Simulation summary

Compound & Space group & System & Theory & Remark & Result \\
\hline
tetragonal Al4Co2RhRu & I4/mmm & - & HSE12s & - & DOS within ~0.2 eV of EF 0.140 states/eV per atom; polycrystalline shear modulus in the Voigt-Reuss-Hill approximation 149.2 GPa; VRH-averaged elastic modulus E 363.3 GPa; c11 411.2 GPa; c12 112.5 GPa; c13 116.8 GPa \\
Cd4Zn2S3Se3 & C2/m & - & DFT (PBEsol) & - & computed Eg 0.0 eV \\
rhombohedral Cu7Ag & R-3m & - & SevenNet-l3i5 (machine-learned potential) & without LO-TO splitting & ω_max(Γ) 269 cm-1 \\
rhombohedral ZnNa4As2 & R-3m & - & DFT (r2SCAN) & - & computed Eg 1.0 eV \\
triclinic TiCa4N4 & P-1 & - & hybrid DFT (HSE06) & - & computed Eg 2.5 eV \\
tetragonal YSb2 & P4/nmm & on the lattice of USb2 & MACE-MPA-0 (machine-learned potential) & - & c11 99.17 GPa; c12 74.57 GPa; c13 42.42 GPa; c33 100.5 GPa; c44 -41.34 GPa \\
trigonal Ba3OS2 & P-3m1 & P-3m1 order with 33% unlike pairs & SevenNet-l3i5 (machine-learned potential) & - & volume per atom 29 Å3/atom \\
rhombohedral TaKO2 & R3m & - & DFT (LDA) & - & incompressibility 172 GPa \\